{"compound": "single Co adatom on the Ta_0.75Pt_0.25 top layer of Ta(110)", "method": "transition-state theory on RPBE with r2SCAN+rVV10's prefactor", "remark": "not checked against measurements; the added element's arrangement is assumed; the prefactor is assumed, and may be tenfold off", "adatom-surface atom exchange rate per path at 25 °C [s⁻¹]": 50, "adatom-surface atom exchange rate per path at 100 °C [s⁻¹]": 8300, "adatom-surface atom exchange rate per path at 250 °C [s⁻¹]": 2.8e+06, "adatom-surface atom exchange rate per path at 400 °C [s⁻¹]": 7.1e+07}
{"compound": "a Ge dangling bond (backed by two Si and one Ge) near the interface of SiO2 on relaxed Si0.75Ge0.25(001)", "system": "1.4 Å into the Si0.75Ge0.25 from interface 1, total charge +1, reaction: Ge-H + H in a bond of the channel → bare Ge + H2", "method": "HISS + transition-state theory with a kT/h prefactor", "remark": "one path at one site in one model; the same calculation in HSE06 missed its lab check", "log10 of the reverse-reaction rate per second with zero-point vibrational energy correction, 125 °C": 2.2, "log10 of the reverse-reaction rate per second with zero-point vibrational energy correction, 400 °C": 6.8}
{"compound": "zinc blende BN", "system": "C–Mg defect pair (C_B–Mg_B), charge -1, spin 1/2, about C1 symmetry, nucleus: C with 3 N at 1.40 to 1.48 Å, part of the defect and with the most spin", "method": "HSE06", "remark": "this charge is never the stable one", "¹³C Fermi contact term a [MHz]": 238, "anisotropic ¹³C HFC A_aniso (A∥ = A_iso + 2A_aniso) [MHz]": 72.3, "Voronoi atomic spin population ρ [electrons]": 0.563, "site-projected net spin of s character (PAW sphere) [electrons]": 0.044, "spin-up minus spin-down p occupation in the atom's PAW sphere [electrons]": 0.377}
{"compound": "reaction Rh(PF3)* → Rh* + PF3* on Al/Rh-terminated RhAl(110) precovered with 7.9 P per nm²", "system": "in-plane cell area 1.01 nm²", "method": "harmonic transition-state theory on RPBE//rev-vdW-DF2", "remark": "the surface itself rearranges; the layer rearranges into a lower form than its reference; the layer has a lower arrangement that the search missed; counts from the reactant's rearranged layer; the top may be too high, as its layer is in a higher form than the reactant's; the search may have missed a lower arrangement of the layer; the barrier may be too low, as DFT didn't follow the whole path", "decadic logarithm of the forward rate coefficient in s⁻¹ at 200 °C": 2.7, "decadic logarithm of the forward rate coefficient in s⁻¹ at 300 °C": 4.6, "decadic logarithm of the forward rate coefficient in s⁻¹ at 400 °C": 5.9}